Calculated properties

We ran PET-OMat-S (machine-learned potential) on cubic InAl₃Sb₄ [P4̄3m, cubic] and found that its volume is 31.7 Å³/atom.
We ran GGA-PBEsol on trigonal AuPd₂In [P3̄m1, trigonal] and found that its volume is 16.7 Å³/atom.
We ran DFT-LDA on hexagonal LiBaAs [P6̄m2, hexagonal] and found that its volume is 25.6 Å³/atom.
When tetragonal BAl₂As₂Sb [I4̄m2, tetragonal] is calculated with PET-OMAD-S+D3(BJ) (machine-learned potential), the volume is 20.8 Å³/atom.